Simulation summary

LAK on r2SCAN geometries run on a-InGaZnO4 at a low density of 4.75 g/cm³, O atom (bonded to 3 In; 3.25 Å from the defect) at interstitial H (charge -1; as a hydroxyl; nearest metals In at 2.7 Å, In at 2.8 Å, In at 2.8 Å, Ga at 2.8 Å and Ga at 2.9 Å) (remark: such values missed their lab check; a learned potential made the glass; it may ionize in a larger cell; metals trap two of the electrons, and in HSE06 such forms are almost never as stable as charge +1; includes a lasting rearrangement of the glass) finished: ¹⁷O quadrupolar coupling constant C_Q = 4.58 MHz